Formula  Space group  Case  Functional  Remark  Result
ZnAl2O4 spinel  Fd-3m, #227  vanadium at the zinc position, 1 in 8  r2SCAN+D3(BJ)-ATM  -  total magnetic moment per cell 2.926 μB; highest spin moment of any atom 2.204 μB
RbBaBr3  Pmmn  Sr substituting for Rb, 1 in 6  r2SCAN+rVV10  -  total magnetic moment per cell 1 μB; highest spin moment of any atom 0.055 μB
YCuS2  P21/c  Zr substituting for Y, 1 in 8  r2SCAN  -  total magnetic moment per cell 1 μB; highest spin moment of any atom 0.504 μB
rhombohedral Y3ScO6  R-3, #148  strontium at the scandium position (Sr_Sc) (site 2 of 2), 1 in 4  r2SCAN  -  total magnetic moment per cell 1 μB; highest spin moment of any atom 0.051 μB
tetragonal YInAl2N4  I-4, #82  neutral missing yttrium atom (v_Y), 40-atom cell  PBEsol  -  total magnetic moment per cell 3 μB; highest spin moment of any atom 0.453 μB
tetragonal GeS2  I-42d, #122  magnesium at the germanium position (Mg_Ge), 1 in 10  r2SCAN+rVV10  -  total magnetic moment per cell 2 μB; highest spin moment of any atom 0.218 μB
tetragonal ordered Hf0.5Zr0.5O2  P-4m2, #115  tantalum at the hafnium position (Ta_Hf), under +1.2% of biaxial strain in the (001) plane, 25% Ta  WC  doubtful: the moment doesn't fit the electron count, so bands are partly filled on this k-mesh  total magnetic moment per cell 0.630 μB; highest spin moment of any atom 0.233 μB
rhombohedral Cd5ZnS3Se3  R3, #146  neutral missing cadmium atom (v_Cd) (site 1 of 3), 24-atom cell  WC  doubtful: the moment doesn't fit the electron count, so bands are partly filled on this k-mesh  total magnetic moment per cell 0.616 μB; highest spin moment of any atom 0.084 μB
monoclinic LiMgFeO3  C2, #5  manganese at the iron position (Mn_Fe), 1 in 8  r2SCAN+rVV10  -  total magnetic moment per cell 1 μB; highest spin moment of any atom 3.992 μB
rhombohedral ScCd3InO6  R3m, #160  gold at the cadmium position (Au_Cd) (site 2 of 3), 1 in 12  r2SCAN  -  total magnetic moment per cell 1 μB; highest spin moment of any atom 0.258 μB
AlB3P3As  Pm  neutral As vacancy, 32-atom cell  N12  doubtful: the moment doesn't fit the electron count, so bands are partly filled on this k-mesh  total magnetic moment per cell 0.852 μB; highest spin moment of any atom 0.219 μB
CuGeO3  -  chromium at the copper position (Cr_Cu) in a sheet, 1 in 6  optPBE-vdW  -  total magnetic moment per cell 7 μB
monoclinic Ba2Sn3S8  C2/m, #12  arsenic at the sulfur position (As_S) (site 2 of 3), 1 in 16  LDA  -  total magnetic moment per cell 0.996 μB; highest spin moment of any atom 0.339 μB
monoclinic AgInGa4Te8  C2, #5  cadmium at the gallium position (Cd_Ga) (site 2 of 3), 25% Cd  HSE06  doubtful: a missing or small moment may come from starting with too little spin, or none  total magnetic moment per cell 0.000 μB; highest spin moment of any atom 0.000 μB
palmierite-type Ba3Nb2O8  -  zirconium at the barium position (Zr_Ba) (4-fold site), 1 in 6  LDA  doubtful: the moment doesn't fit the electron count, so bands are partly filled on this k-mesh  total magnetic moment per cell 1 μB; highest spin moment of any atom 0.347 μB
trigonal InSiTe3  P-31m, #162  tungsten at the indium position (W_In), 1 in 6  r2SCAN+D3(BJ)  -  total magnetic moment per cell 3.001 μB; highest spin moment of any atom 2.002 μB
monoclinic ordered Sc0.375In0.375Ga0.25N  Cm, #8  neutral missing gallium atom (v_Ga) (5-fold site), 48-atom cell  LDA  doubtful: the moment doesn't fit the electron count, so bands are partly filled on this k-mesh  total magnetic moment per cell 2.025 μB; highest spin moment of any atom 0.257 μB
trigonal GaAl5As2Sb4  P3m1, #156  neutral missing arsenic atom (v_As) (site 2 of 2), 48-atom cell  r2SCAN  doubtful: the moment doesn't fit the electron count, so bands are partly filled on this k-mesh  total magnetic moment per cell 0.778 μB; highest spin moment of any atom 0.088 μB
TiGeSe6  P-1  V substituting for Ti, 1 in 4  r2SCAN+D3(BJ)  -  total magnetic moment per cell 1 μB; highest spin moment of any atom 1.217 μB
cubic AlN  F-43m, #216  cobalt at the aluminum position (Co_Al), 12.5% Co  PBEsol  -  total magnetic moment per cell 3.999 μB; highest spin moment of any atom 2.626 μB
cubic MgIn2Se4  Fd-3m, #227  antimony at the selenium position (Sb_Se), 3.12% Sb  HSE06  -  total magnetic moment per cell 1 μB; highest spin moment of any atom 0.369 μB
rhombohedral PdPbF6  R-3m, #166  chromium at the palladium position (Cr_Pd), 1 in 4  PBEsol  -  total magnetic moment per cell 2 μB; highest spin moment of any atom 1.681 μB
CdIn2O4  I41/amd  W substituting for Cd, 1 in 4  PBEsol  doubtful  total magnetic moment per cell 0.441 μB
cubic Mn2CoAl  F-43m, #216  copper at the cobalt position (Cu_Co), 25% Cu  PBEsol  doubtful: the moment doesn't fit the electron count, so bands are partly filled on this k-mesh  total magnetic moment per cell 7.6 μB; highest spin moment of any atom 2.474 μB
Ba3SeO6  R-3  Cs substituting for Ba (6-fold site), 1 in 9  mBEEF  -  total magnetic moment per cell 1 μB; highest spin moment of any atom 0.087 μB
tetragonal Mg6LaCu2  P4/mmm, #123  manganese at the copper position (Mn_Cu), 25% Mn  rMS-RPBEl  -  total magnetic moment per cell 3.644 μB; highest spin moment of any atom 3.929 μB
monoclinic K4HClBr2  P2/m, #10  neutral interstitial copper atom (Cu_i), 32-atom cell  r2SCAN  -  total magnetic moment per cell 1 μB; highest spin moment of any atom 0.099 μB
wolframite-type NiMoO4  -  iron at the nickel position (Fe_Ni), 1 in 4  PBEsol+U  not the ground state  total magnetic moment per cell 10 μB; highest spin moment of any atom 3.706 μB
chalcopyrite AgAlSe2  I-42d, #122  vanadium at the silver position, 25% V  AK13  -  total magnetic moment per cell 4 μB; highest spin moment of any atom 3.140 μB
triclinic BiTeO4  P1, #1  lead at the bismuth position (Pb_Bi) (site 3 of 3), 1 in 8  LDA  doubtful  total magnetic moment per cell 0.320 μB; highest spin moment of any atom 0.083 μB
ZrS3  P21/m  Al substituting for Zr, 1 in 8  r2SCAN  -  total magnetic moment per cell 1 μB; highest spin moment of any atom 0.148 μB
LiLa2FeO6  R-3  In substituting for Fe, 1 in 4  PBEsol+U  not the ground state  total magnetic moment per cell 9.058 μB; highest spin moment of any atom 2.855 μB